Calculated properties

Calculations on tetragonal TiNbCN (I41md) with r2SCAN meta-GGA yield a density of states within about 0.4 eV of the Fermi level of 0.331 states/eV per atom. Calculations on tetragonal LaRhGa4SiGe (P4mm) with SCAN yield a density of states within about 0.4 eV of the Fermi level of 0.323 states/eV per atom. With HSE06 hybrid DFT, we obtain for rhombohedral Rh2ZnSn4 (R-3m) a density of states within about 0.4 eV of the Fermi level of 0.340 states/eV per atom. Calculations on a neutral Nb vacancy (next to 12 Fe and 4 Nb) in Nb3Fe7CoAl (P3m1) (36-atom cell) with HSE12s (remark: not the ground state) yield a density of states within about 0.4 eV of the Fermi level of 0.448 states/eV per atom, a spin polarisation near the Fermi level of -0.65 %, a net spin moment of the cell of 54.45 μB and a largest spin moment on one atom of 3.269 μB. Calculations on tetragonal Ni8Sb (I4/mmm) with r2SCAN meta-GGA yield a density of states within about 0.4 eV of the Fermi level of 1.067 states/eV per atom, a spin polarisation near the Fermi level of -60.50 % and a largest spin moment on one atom of 0.623 μB. Calculations on N incorporated on the S sublattice (N_S) in trigonal Sc5Sb3S (P-31m) (substitution level 1/6) with HSE06 hybrid DFT yield a density of states within about 0.4 eV of the Fermi level of 0.538 states/eV per atom. With DFT (PBEsol), we obtain for a neutral Ta-on-W antisite in TaNbWMo (Cmm2) (36-atom cell) (remark: doubtful) a density of states within about 0.4 eV of the Fermi level of 0.718 states/eV per atom. Calculations on Ge incorporated on the Al sublattice (Ge_Al) in L21 Co2FeAl (substitution level 1/8) with HLE17 (remark: doubtful) yield a density of states within about 0.4 eV of the Fermi level of 0.244 states/eV per atom and a spin polarisation near the Fermi level of 32.14 %. Calculations on tetragonal Zr4PdAu (P4/mmm) with DFT (PBEsol) yield a density of states within about 0.4 eV of the Fermi level of 0.662 states/eV per atom. With HSE06 hybrid DFT, we obtain for a neutral Cu-on-Ni antisite in PdNiCu (I4mm) (27-atom cell) a density of states within about 0.4 eV of the Fermi level of 0.275 states/eV per atom, a spin polarisation near the Fermi level of -9.84 % and a largest spin moment on one atom of 1.018 μB. With HSE12s, we obtain for trigonal ordered Ta0.5Nb0.5N (P3m1) a density of states within about 0.4 eV of the Fermi level of 0.145 states/eV per atom. Calculations on Cu incorporated on the Zn sublattice (Cu_Zn) in monoclinic AgZnBi (C2/m) (substitution level 1/8) with AM05 yield a density of states within about 0.4 eV of the Fermi level of 0.270 states/eV per atom. Calculations on W incorporated on the Zr sublattice (W_Zr) in cubic ScZrGa4 (F-43m) (substitution level 1/4) with HSEsol yield a density of states within about 0.4 eV of the Fermi level of 0.280 states/eV per atom. Calculations on trigonal AuAg (P-3m1) with vdW-DF-C09 (remark: doubtful) yield a density of states within about 0.4 eV of the Fermi level of 0.334 states/eV per atom. With LAK, we obtain for hexagonal NbPtGe (P-6m2) a density of states within about 0.4 eV of the Fermi level of 0.624 states/eV per atom. With HSE06 hybrid DFT, we obtain for a neutral Au vacancy defect (Vac_Au) in tetragonal TiPtAuCu (I-4m2) (32-atom host supercell) a density of states within about 0.4 eV of the Fermi level of 0.348 states/eV per atom. With r2SCAN meta-GGA, we obtain for a neutral H interstitial in Zr6RhSb2 (P31m) (27-atom cell) a density of states within about 0.4 eV of the Fermi level of 0.694 states/eV per atom. With r2SCAN meta-GGA, we obtain for a neutral Pt vacancy defect (Vac_Pt) (site 3 of 4) in orthorhombic ordered PtGe0.5Si0.5 (Pmc21) (32-atom host supercell) a density of states within about 0.4 eV of the Fermi level of 0.252 states/eV per atom. With HISS, we obtain for In incorporated on the Ge sublattice (In_Ge) (4-fold site) in orthorhombic La2AgZn4Ge3 (C222) (substitution level 1/9) a density of states within about 0.4 eV of the Fermi level of 0.218 states/eV per atom. With r2SCAN meta-GGA, we obtain for a neutral Ta-on-Nb antisite in Ta4Nb (I4/m) (25-atom cell) a density of states within about 0.4 eV of the Fermi level of 1.282 states/eV per atom. With r2SCAN+SOC, we obtain for Sb incorporated on the As sublattice (Sb_As) (site 2 of 2) in monoclinic Sc5As4Se (C2/m) (substitution level 1/12) a density of states within about 0.4 eV of the Fermi level of 0.232 states/eV per atom. Calculations on Ga incorporated on the Pt sublattice (Ga_Pt) in tetragonal Fe4Pt (I4/m) (substitution level 1/5) with BEEF-vdW yield a density of states within about 0.4 eV of the Fermi level of 0.725 states/eV per atom, a spin polarisation near the Fermi level of -47.02 %, a net spin moment of the cell of 54.32 μB and a largest spin moment on one atom of 2.694 μB. With r2SCAN+D3(BJ), we obtain for a neutral O vacancy defect (Vac_O) in tetragonal Cd2OTe (I-42d) (32-atom host supercell) a density of states within about 0.4 eV of the Fermi level of 0.040 states/eV per atom. Calculations on Ti incorporated on the Cu sublattice (Ti_Cu) in L10 AuCu (substitution level 1/16) with r2SCAN meta-GGA yield a density of states within about 0.4 eV of the Fermi level of 0.326 states/eV per atom.